DFT results

| compound | symmetry | case | theory | remark | theoretical VBM–CBM gap [eV] |
|---|---|---|---|---|---|
| RuIr2Co | P4/mmm | - | DFT-r2SCAN | - | 0.00 |
| gallium (Ga) | - | (010)-cut slab, about 12 Å thick, with In for the outermost Ga | DFT-HSE06 | - | 0.00 |
| (100)-oriented W4VSi3 surface | #140 | 9.6 Å film | rev-vdW-DF2 | - | 0.00 |
| (010)-oriented Sr2PbO4-type manganese orthogermanate surface | - | 13.9 Å film | DFT (LDA) | not the ground state | 0.00 |
| (010)-oriented Pd5PtGeSi2 surface | #38 | 22.3 Å film | v2-sregTM | - | 0.00 |
| Ta7V6 | R-3m | - | HSE12 | - | 0.00 |
| (100)-oriented Mo2Ti2N3 surface | #139 | 4.2 Å film | DFT-HSE06 | - | 0.00 |
| Sc3BiSe4S2 | P21/m | - | DFT-PBEsol | - | 1.13 |
| PdGdSb | - | (10-10)-cut slab, about 8 Å thick | DFT-HSE06 | doubtful | 0.21 |
| (110)-oriented Co3Ti2Y surface | #123 | 10.5 Å film | BEEF-vdW | - | 0.00 |
| WRu5 | P-62m | (10-10) surface, 8.2 Å film | HSE12s | - | 0.00 |
| (11-20)-oriented ZnLaPS surface | #166 | 6.5 Å film | HISS | - | 2.14 |